Simulation summary

Mn1 W3 (Fm-3m) by revTPSS -> net magnetic moment μ 0.32 Bohr magnetons per atom